Simulation summary

optB86b-vdW predicts that cubic IrPt7 in #225 has an atomic volume of 15.3 A^3/atom.